{"formula": "ordered IrI₂.₅Br₀.₅", "sg": "Cm", "xc": "r2SCAN+rVV10", "I–neighbour distance averaged over the 2 closest atoms [Å]": 2.661, "Br–neighbour distance averaged over the 2 closest atoms [Å]": 2.548}